First-principles data

Q: What does B2GP-PLYP-D3(BJ)//ωB97X-D3(BJ) give for the gas-phase ion-pair dissociation e⁻ + SnClI₂ → SnClI⁺ + I⁻ + e⁻ (remark: not checked against measurements)?
A: The thermochemical threshold energy at 0 K is 7.17 eV.

Task: estimate the r2SCAN with a full core hole result for an O atom (neighbours In at 2.06 Å (which has 6 O), In at 2.07 Å (5 O), Zn at 2.25 Å (5 O), In at 2.27 Å (6 O)) in amorphous indium gallium zinc oxide with an atomic ratio of In:Ga:Zn = 5:1:6 (sample 1, generated by quenching, no defect introduced, smeared by 1 eV, energy axis anchored to the peak position measured for ZnO) (remark: not checked against measurements; a learned potential made the glass).
Answer: peak cross-section of the O K-edge absorption (1st of 3 peaks) 0.99 Mb, peak cross-section of the O K-edge absorption (2nd of 3 peaks) 0.95 Mb and peak cross-section of the O K-edge absorption (3rd of 3 peaks) 0.95 Mb

Q: What does rev-vdW-DF2//r2SCAN+rVV10 give for tetrakis(dimethylamido)hafnium adsorbed on a full inhibitor layer of ethanol (bound by EtOH → C2H5O* + ½ H2; 6.7 per nm²), less one molecule per cell, on bare (110) face of tungsten (cell footprint 1.48 nm²) (remark: not checked against measurements; its electronic state is in doubt; the reference layer relaxed to a lower form)?
A: The molecular adsorption energy (negative if bound) is -0.57 eV.

Q: What does r2SCAN+rVV10 give for Si dangling-bond defect of the N_2O≡Si type near the interface of Si₄O₅N₂ on Si(001) (1.9 Å into the amorphous Si4O5N2 from interface 1, total charge 0, reaction: Si-H + NH3 → Si-NH2 + H2) (remark: one path at one site in one model; a route with other bond changes is lower; an end point may not be fully relaxed; more than one step, with one saddle converged; not checked against measurements)?
A: The reverse barrier is 2.55 eV.

Q: What does ωB97M(2)//PBE0-D3(BJ) give for the gas-phase reaction BiH2(OSiMe3) → BiH2 + OSiMe3 (remark: not checked against measurements)?
A: The bond dissociation enthalpy at 298 K is 302.2 kJ/mol.

Q: What does HSE06 give for interstitial Al inside the layer in free-standing monolayer 2H-WSe2 (remark: the same atoms are lower as another defect; not checked against measurements)?
A: The formation energy when neutral (from fcc Al) is 4.45 eV.

Task: estimate the r2SCAN result for an O atom (bonded to 2 In and 1 Ga at 1.84 to 2.18 Å) in low-density a-InGaZnO₄ (ρ = 5.24 g/cm³) (melt-quench model no. 6, without defects) (remark: such values missed their lab check; a learned potential made the glass).
Answer: quadrupole coupling C_Q of ¹⁷O 3.31 MHz and field-gradient asymmetry η 0.14

Q: What does rev-vdW-DF2//r2SCAN+rVV10 give for the reaction Ca* + F* + Al(CH3)3(g) → Ca(CH3)* + AlF(CH3)2(g) at a top Ca atom (originally bonded to 7 F) on (111) surface of CaF₂ (simulation cell with a 1.52 nm² cross-section parallel to the surface) (remark: not checked against measurements)?
A: The reaction energy of the ligand's uptake is 1.04 eV.

Q: What does B2GP-PLYP-D3(BJ)//ωB97X-D3(BJ) give for the gas-phase dissociative ionization e⁻ + Ta(NEt)Cl3 → Ta(NEt)Cl2⁺ + Cl + 2 e⁻ (remark: not checked against measurements)?
A: The thermochemical threshold energy at 0 K is 12.62 eV.

Q: What does r2SCAN+rVV10 with PBEsol's Born charges and ε∞ give for rutile-phase TiO₂ ((100) film at 0% biaxial strain, space group P42/mnm, the ideal rutile cell's axes, single domain at 0 K and fixed strain) (remark: this method missed its lab check; undoped rutile TiO2 comes out much too soft)?
A: The permittivity between fields of ±1 MV/cm (normal to the film) is 211, the polarization induced by 1 MV/cm (normal to the film) is 18.62 μC/cm² and the energy density stored at 1 MV/cm (normal to the film) is 8.18 J/cm³.

Task: estimate the PBEsol on r2SCAN+rVV10 geometries result for an anatase cell of 16 TiO₂ units with 1 of its titanium atoms replaced by tin (space group P4̄m2, zero stress, ideal anatase axes with a ≤ b) (remark: not checked against measurements).
Answer: mean Born effective charge of Ti along a 6.42 e, mean Born effective charge of Ti along b 6.42 e, mean Born effective charge of Ti along c 5.63 e, mean Born effective charge of Sn along a 4.87 e, mean Born effective charge of Sn along b 4.87 e and mean Born effective charge of Sn along c 4.71 e

Q: What does B2GP-PLYP-D3(BJ)//ωB97X-D3(BJ) give for the gas-phase ion-pair dissociation e⁻ + SiHClI₂ → SiHI₂⁺ + Cl⁻ + e⁻ (remark: not checked against measurements)?
A: The thermochemical threshold energy at 0 K is 8.20 eV.

Task: estimate the r2SCAN result for an O atom (bonded to 2 In and 1 Ga; 3.35 Å from the defect) at interstitial H (charge -1; as H on metal; nearest metals Ga at 1.6 Å, Zn at 2.0 Å, In at 2.7 Å, Zn at 3.0 Å and Zn at 3.3 Å) in amorphous indium gallium zinc oxide with an atomic ratio of In:Ga:Zn = 4:2:3 (remark: not checked against measurements; a learned potential made the glass; usually not the lowest form at this charge; without the cell's charged background, about 0.2 eV higher per unit of positive charge; with the core hole its sign may differ).
Answer: initial-state O 1s binding-energy shift (relative to its element's mean in the defect-free film) -0.26 eV and initial-state O 1s binding-energy shift (relative to the same atom without the defect) 0.03 eV

Task: estimate the PBE0-D3(BJ)//ωB97X-D3(BJ) result for gaseous ScCl3(OMe2) (name: trichloro(dimethyl ether)scandium) (remark: not checked against measurements).
Answer: vertical ionization energy 10.38 eV, adiabatic ionization energy 9.76 eV, adiabatic electron affinity 0.61 eV and anion vertical detachment energy 1.37 eV

Q: What does r2SCAN ΔSCF on r2SCAN+rVV10 geometries give for a C atom (in C2H5S; bonded to 2 H, C and S) of the adsorbed product of the step EtSH → SEt* + H* (EtSH dissociates at a bond to H) on adsorbate-free Cu (111) facet (θ = 1.14 nm⁻²) (remark: its lab check passed, but had no case like this; the product may have lower forms)?
A: The core-level C 1s binding energy (from the Fermi level, calibrated to one measured line) is 284.60 eV.

Q: What does HISS + one-dimensional multiphonon theory with HSE06 coupling give for substitutional N in diamond cubic Si (N↑ − N↓ equivalent to 1 μB at q = 0 and 0 μB at q = -1) (remark: from an extrapolated curve; other routes probably dominate; such values missed their lab check badly, and real capture can be far faster)?
A: The direct multiphonon capture cross-section at 300 K (hole capture at charge -1) is 1.8e-21 cm².

Task: estimate the r2SCAN+rVV10 result for HfO₂ (polar orthorhombic Pca2₁) doped with Sc on 6.25% of the cation sublattice and charge-balanced by vacancies on 1.56% of O sites ((001) layer, -3% biaxial strain, one quasi-random Hf₃₀Sc₂O₆₃ structure, lowest polarization-inversion path found with no constraint on the path, 32 formula units).
Answer: volume per cation site (at the transition state) 31.96 Å³ and computed band gap (at the transition state) 3.96 eV

Q: What does ωB97M-V/SMD//B3LYP-D4 give for the intermediate in the aqueous cleavage of the Ga-P bond of Ga(OH)2(H2O)-PH2 (a cluster model of GaP) by water (2 further explicit waters, in pure water, hydrolysis; at this point: with the bond whole and no new group other than water on the metal)?
A: The Ga-P Wiberg bond order (bond to the leaving group) is 0.64, the intrinsic atomic orbital charge on the central Ga is 1.22 e and the intrinsic atomic orbital charge on the leaving P is 0.30 e.

Task: estimate the LAK + Landauer transport result for H at the Σ11 [11̄0] symmetric tilt grain boundary with (113) boundary plane in fcc Ir (interstitial occupancy, solute areal density of 8.16×10¹⁴ cm⁻²) (remark: the same calculation in r2SCAN missed its lab check on pure metals' clean boundaries; may not be converged).
Answer: specific resistance added to the clean boundary's 0.023 fΩ m², specific resistance 0.322 fΩ m², mean electron reflection probability 39.2 % and Landauer conductance per area 1.219 ×10¹⁵ S/m²

Task: estimate the PBE0-D3(BJ)/SMD//B3LYP-D4 result for the aqueous cleavage of the Si-O bond of Si(OH)3-OSiH3 (a cluster model of SiO2) by HF (1 further explicit water, etchant at 1 mol/L, associative path) (remark: this method missed its lab check).
Answer: Gibbs energy barrier at 25 °C (largest rise from the reactants or any minimum reached first) 76.4 kJ/mol and log10 of the Eyring rate per bond in s⁻¹ (25 °C, 1 mol/L of etchant) -0.6

Q: What does CCSD(T)//ωB97X-D3(BJ) give for the reaction HfCl(NH₂)₃(g) + e⁻ → HfCl(NH₂)₂(g) + NH₂⁺(g) + 2e⁻ (remark: not checked against measurements)?
A: The thermochemical threshold energy at 0 K is 15.72 eV.

Q: What does HSE06 give for a Ta interstitial in ordered Ga₀.₁₂₅Al₀.₈₇₅N (Cm, No. 8) (ordered alloy) (remark: a lower state may be missing; spin-orbit coupling matters here, and is left out; less sure for a partly filled d or f shell; a charge may not be stable; the host's gap may be too narrow; this method missed its lab check)?
A: The transition level above valence band (+3/+2) is 2.96 eV, the transition level below conduction band (+3/+2) is 2.27 eV, the transition level above valence band (+2/+1) is 2.97 eV and the transition level below conduction band (+2/+1) is 2.25 eV.

Q: What does RPBE give for diffusion of Ru-site Co via Ru vacancies in hcp Ru (P6₃/mmc, No. 194) (path: the lowest for long-range travel) (remark: a rival form or path lies close; the same calculation in PBEsol missed its lab check)?
A: The lowest principal value of the saddle's elastic dipole less the ground state's orientation average (positive if it expands the crystal) is -0.5 eV, the middle principal value of the saddle's elastic dipole less the ground state's orientation average (positive if it expands the crystal) is 1.0 eV and the highest principal value of the saddle's elastic dipole less the ground state's orientation average (positive if it expands the crystal) is 10.3 eV.

Q: What does HISS give for near-interfacial V_O defect with one N atom added, a-SiO₂ on a-InGaZnO₄ (z = 6.4 Å into amorphous InGaZnO₄, with z = 0 at interface 1) (remark: one site in one model; a metastable level in HSE06; the same calculation in HSE06 missed its lab check)?
A: The transition level above valence band of amorphous InGaZnO4 (0/-1) is 2.45 eV.